DFT-r2SCAN run on tetragonal Ga4CuRh5 in P4/mmm finished: Drude plasma energy ħΩ_p = 4.19 eV, √⟨v_F²⟩ = 5.49 ×10⁵ m/s, ρ·λ = 17.1 ×10⁻¹⁶ Ω m², minimum plasma frequency = 3.48 eV, ωp,max = 4.50 eV, best-axis ρλ = 14.8 ×10⁻¹⁶ Ω m²
r2SCAN+rVV10 run on monoclinic Pt2MnTe6 in C2/m finished: Drude plasma energy ħΩ_p = 2.31 eV, √⟨v_F²⟩ = 4.53 ×10⁵ m/s, ρ·λ = 44.4 ×10⁻¹⁶ Ω m², minimum plasma frequency = 2.03 eV, ωp,max = 2.47 eV, best-axis ρλ = 39.0 ×10⁻¹⁶ Ω m²
r2SCAN+rVV10 run on monoclinic IrY3I3 in P21/m finished: Drude plasma energy ħΩ_p = 1.49 eV, √⟨v_F²⟩ = 2.59 ×10⁵ m/s, ρ·λ = 61.0 ×10⁻¹⁶ Ω m², minimum plasma frequency = 0.35 eV, ωp,max = 2.18 eV, best-axis ρλ = 29.5 ×10⁻¹⁶ Ω m²
DFT-r2SCAN run on monoclinic Ga4Ir2Ba3 in C2/m finished: Drude plasma energy ħΩ_p = 2.63 eV, √⟨v_F²⟩ = 3.39 ×10⁵ m/s, ρ·λ = 26.5 ×10⁻¹⁶ Ω m², minimum plasma frequency = 2.00 eV, ωp,max = 3.09 eV, best-axis ρλ = 20.0 ×10⁻¹⁶ Ω m²
DFT-r2SCAN run on Cr2Rh3Zn in Pmmm finished: Drude plasma energy ħΩ_p = 3.59 eV, √⟨v_F²⟩ = 2.83 ×10⁵ m/s, ρ·λ = 12.2 ×10⁻¹⁶ Ω m², minimum plasma frequency = 2.65 eV, ωp,max = 4.03 eV, best-axis ρλ = 9.71 ×10⁻¹⁶ Ω m²
DFT-r2SCAN run on tetragonal Al3Ga4AuBa2 in P-4m2 finished: Drude plasma energy ħΩ_p = 4.30 eV, √⟨v_F²⟩ = 6.86 ×10⁵ m/s, ρ·λ = 19.5 ×10⁻¹⁶ Ω m², minimum plasma frequency = 2.97 eV, ωp,max = 4.83 eV, best-axis ρλ = 15.5 ×10⁻¹⁶ Ω m²
DFT-r2SCAN run on hexagonal SnAl5Sr2Ba3 in P-6m2 finished: Drude plasma energy ħΩ_p = 2.37 eV, √⟨v_F²⟩ = 4.02 ×10⁵ m/s, ρ·λ = 38.3 ×10⁻¹⁶ Ω m², minimum plasma frequency = 2.09 eV, ωp,max = 2.85 eV, best-axis ρλ = 26.9 ×10⁻¹⁶ Ω m²
DFT-r2SCAN run on monoclinic Ru3NiCr in P21/m finished: Drude plasma energy ħΩ_p = 3.15 eV, √⟨v_F²⟩ = 2.73 ×10⁵ m/s, ρ·λ = 15.2 ×10⁻¹⁶ Ω m², minimum plasma frequency = 2.91 eV, ωp,max = 3.44 eV, best-axis ρλ = 12.1 ×10⁻¹⁶ Ω m²
DFT-r2SCAN run on orthorhombic Cu2Pt3Pd3 in Pmmm finished: Drude plasma energy ħΩ_p = 6.28 eV, √⟨v_F²⟩ = 4.75 ×10⁵ m/s, ρ·λ = 6.74 ×10⁻¹⁶ Ω m², minimum plasma frequency = 6.00 eV, ωp,max = 6.56 eV, best-axis ρλ = 6.35 ×10⁻¹⁶ Ω m²
DFT-r2SCAN run on orthorhombic NiScP in Pnma finished: Drude plasma energy ħΩ_p = 0.73 eV, √⟨v_F²⟩ = 2.72 ×10⁵ m/s, ρ·λ = 283 ×10⁻¹⁶ Ω m², minimum plasma frequency = 0.56 eV, ωp,max = 0.96 eV, best-axis ρλ = 176 ×10⁻¹⁶ Ω m²
DFT-r2SCAN run on rhombohedral SrScB2O6 in R-3 finished: Drude plasma energy ħΩ_p = 0.80 eV, √⟨v_F²⟩ = 0.75 ×10⁵ m/s, ρ·λ = 65.8 ×10⁻¹⁶ Ω m², minimum plasma frequency = 0.45 eV, ωp,max = 0.92 eV, best-axis ρλ = 51.1 ×10⁻¹⁶ Ω m²
DFT-r2SCAN run on tetragonal GaCu5P in P4/mmm finished: Drude plasma energy ħΩ_p = 6.46 eV, √⟨v_F²⟩ = 8.36 ×10⁵ m/s, ρ·λ = 10.3 ×10⁻¹⁶ Ω m², minimum plasma frequency = 6.13 eV, ωp,max = 6.61 eV, best-axis ρλ = 9.82 ×10⁻¹⁶ Ω m²